Calculated properties

formula & case & functional & remark & transition level above valence band of Si0.75Ge0.25 (+1/0) [eV] & transition level above valence band of Si0.75Ge0.25 (0/-1) [eV] \\
\hline
an O vacancy with added F near the interface of SiO2 on Si0.75Ge0.25(110) strained to Si & 0.3 Å into the amorphous SiO2 from interface 1 & TASK & one site in one model; a metastable level in HSE06; the same calculation in HSE06 missed its lab check & 0.41 & 0.28 \\